With r²SCAN, we obtain for ZrTi3Si3Ge in Pm (+1.5% biaxial strain parallel to (010), zero out-of-plane strain) a computed band gap of 0.00 eV.
Calculations on a 2D form of tungsten molybdenum telluride WMoTe4 with HSE yield a computed band gap of 1.62 eV.
With PBEsol0, we obtain for the tantalum vanadium oxide TaVO5 in P1 (at the lattice parameters of TaNbO5) a computed band gap of 3.64 eV.
With HSE06@PBE, we obtain for Al2GaP3 in Cc (+3% biaxial strain in the (001) plane, other dimensions held) a computed band gap of 2.24 eV.
Calculations on SnGeTe2 in Cm with HSE03 (remark: doubtful: the step to a band edge, which was taken from another method's bands, may not hold here) yield a computed band gap of 0.39 eV.
With PBE0@PBE, we obtain for antifluorite K2O a computed band gap of 4.08 eV.
With GW (G0W0@PBE), we obtain for cubic WO3 ((001)-plane biaxial strain: +0.5%) a computed band gap of 1.02 eV. When unstrained WO3 (P21/c) is measured, the band gap is 2.7 eV (indirect).
Calculations on GaAl2PAs2 in P3m1 (+1.5% biaxial strain in the (0001) plane) with rSCAN yield a computed band gap of 1.40 eV.